Simulation summary

r2SCAN with HSE06 band edges gives interstitial H in FeSi-type RuSi in P213 (remark: this method missed its lab check) a highest stable charge of 1 e and a lowest stable charge of 0.00 e.
RPBE on r2SCAN geometries gives the point defect V_{Al}[0] in AlTi2C in #194 (remark: not checked against measurements) a formation energy (against bulk Al) of 2.76 eV.
rev-vdW-DF2//r2SCAN+rVV10 predicts that a neutral Si atom on Ge's site in Ge(110)-H surface (slab model with a 1.36 nm² lateral cell) (remark: r2SCAN+rVV10 missed its lab check) has a segregation energy from the sixth atomic layer to the top atomic layer (negative if favourable) of -0.16 eV, a segregation energy from the sixth atomic layer to the second atomic layer (negative if favourable) of -0.01 eV, a segregation energy from the sixth atomic layer to the third atomic layer (negative if favourable) of -0.01 eV and a segregation energy from the sixth atomic layer to the fourth atomic layer (negative if favourable) of 0.00 eV.
rev-vdW-DF2 predicts that the reaction 2 Ru(dmbd)(CO)3(g) + 3 SiH4(g) → Ru2Si3(s) + 4 CH3CCH(g) + 6 CO(g) + 8 H2(g) (dmbd: 2,3-dimethylbutadiene) (remark: this method missed its lab check, putting depositions too far uphill) has an electronic reaction energy of 9.84 eV, a reaction free energy with each gas at 1 bar (200 °C) of -0.02 eV, a reaction free energy with each gas at 1 bar (300 °C) of -1.82 eV and a reaction free energy with each gas at 1 bar (400 °C) of -3.61 eV.
r2SCAN meta-GGA predicts that the (B_{Si}–V_{C}) defect complex in 4H-silicon carbide (4H, q = +1, C site (4 × Si at 1.88–1.90 Å) + Si site (4 × C at 1.89–1.90 Å)) (remark: such values missed their lab check; the frozen core may make Si's shifts 10 to 20% too large) has an initial-state Si 2p binding-energy shift from the perfect crystal (mean over 3 atoms 2.6 Å from the defect's centre) of 0.94 eV and an initial-state Si 2p binding-energy shift from the perfect crystal (mean over 3 atoms 3.7 Å from the defect's centre) of 0.32 eV.
optB88-vdW//r2SCAN+rVV10 predicts that HfCl4 adsorbed on a full inhibitor layer of butanethiol (bound by BuSH + OH* → C4H9S* + H2O; 5.2 per nm²) on a-InGaZnO4 slab with 6.9 surface OH per nm² (1.16 nm² of surface per supercell) (remark: not checked against measurements; one patch of a glass that a learned potential made; the slab has a lower form) has a molecular adsorption energy (negative if bound) of -0.51 eV.
transition-state theory on optB88-vdW//r2SCAN+rVV10 gives the reaction Hf(OiPr)4 → C12H27HfO4* + H* (by C-H scission; Hf(OiPr)4 = tetraisopropoxohafnium) on clean Cu(111) surface (supercell area 1.48 nm², p_gas = 10 Pa) (remark: r2SCAN+rVV10 missed its lab check on sticking probabilities; with estimated vibrations) a Arrhenius activation energy of the reaction from the adsorbed state (250 °C) of 0.95 eV, a log10 of the rate constant of the reaction from the adsorbed state in s⁻¹ (250 °C) of 2.7, a log10 of the reverse rate constant in s⁻¹ (250 °C) of 9.1 and a log10 of the reaction probability per collision (250 °C) of -1.0.
r2SCAN+rVV10 predicts that a shorted capacitor of polar (Pca21) Hf0.5Zr0.5O2 (001) between Mo(110) electrodes (6 cation planes thick, ordered alloy, bcc Mo strained to fit the film, abrupt single-domain model, polarization counted from cubic fluorite, at the interface that the polarization points toward) (remark: not checked against measurements; the film reconstructed here) has an areal density of contacts from the film's O to the electrode's Mo of 11.4 per nm², a shortest length of contacts from the film's O to the electrode's Mo of 2.11 Å, a mean length of contacts from the film's O to the electrode's Mo of 2.17 Å, an areal density of contacts from the film's Hf to the electrode's Mo of 13.9 per nm², a shortest length of contacts from the film's Hf to the electrode's Mo of 2.79 Å and a mean length of contacts from the film's Hf to the electrode's Mo of 3.28 Å.